Computed values

| crystal | symmetry | system | functional | result |
|---|---|---|---|---|
| TlCl3 (thallium chloride) | I4/mmm, no. 139 | - | r2SCAN+rVV10 | average volume per atom 28.7 Å³ per atom |
| intermetallic NaSrTl2 | Fm-3m, no. 225 | wavelength: 800, thickness: 10 | PBEsol, from the optical spectrum | plasma frequency ω_p of the free electrons 5.80 eV |
| KTlSe2 (potassium thallium selenide) | I-42d, no. 122 | - | r²SCAN | magnetization M 0.00 μB/atom |
| BaAgP (barium silver phosphide) | P6_3/mmc, no. 194 | - | BEEF-vdW | ρ 5.67 g cm⁻³ |
| Th2RuI2 (thorium ruthenium iodide) | P-3m1, no. 164 | - | rev-vdW-DF2 | E_form -0.95 eV/atom |
| Li3ScBr6 (lithium scandium bromide) | C2/m, no. 12 | - | r²SCAN | E_form -1.82 eV/atom |
| LiAuTe (lithium gold telluride) | Cmcm, no. 63 | - | HSE | average volume per atom 27.8 Å³ per atom |
| Sb1 Te1 Th2 | Fm-3m, no. 225 | - | r2SCAN+rVV10 | ρ 10.42 g cm⁻³; formation energy with respect to competing phases 39 meV atom⁻¹; cohesive energy of the solid 5.64 eV/atom; total DOS at the Fermi energy 0.60 per eV per atom |
| Sr2Cu3O5 (strontium copper oxide) | Immm, no. 71 | - | rev-vdW-DF2 | calculated E_g 0.00 eV |
| Ba2BiVO6 (barium bismuth vanadium oxide) | Cmc2_1, no. 36 | - | PBEsol, for one domain at 0 K | magnitude of the longitudinal piezoelectric coefficient d_33 along c 2.1 pC/N |
| F1 I2 K1 O5 | P2_1, no. 4 | - | r2SCAN+rVV10 | maximum thickness-mode coupling k_t² for longitudinal bulk acoustic waves 27.8 %; piezoelectric charge coefficient d_33 along the direction of its maximum 22.5 pC/N; maximum longitudinal piezoelectric constant e_33 0.89 C/m²; maximum effective transverse piezoelectric coefficient e31,f 0.28 C/m²; largest g_33 over all crystal orientations 335.9 mV m/N; maximum energy harvesting figure of merit e31,f²/ε 1.3 GPa |
| Zn3(BO3)2 | Pnnm | - | G0W0 with spin-orbit coupling | calculated E_g 5.57 eV |
| Ag1 Al1 Ge1 Se4 | I-4, no. 82 | - | at 0 K, r2SCAN+rVV10 | maximum clamped Pockels coefficient r^S 5.22 pm/V; largest product of refractive index cubed and clamped Pockels coefficient 99.3 pm/V; clamped (n³r/ε)_max with ε along the field 10.62 pm/V |
| Rb4Au3Se3Br | P-6m2 | - | r2SCAN+rVV10, an upper bound | stabilisation energy of the polar phase relative to the non-polar reference 0.0 meV atom⁻¹; ferroelectric switching barrier 0.0 meV atom⁻¹ |
| Li2CaSiO4 | Cm | - | HSE | calculated E_g 6.95 eV |
| Ca2LaAlO5 (calcium lanthanum aluminum oxide) | P4mm, no. 99 | - | HSE | calculated E_g 4.13 eV |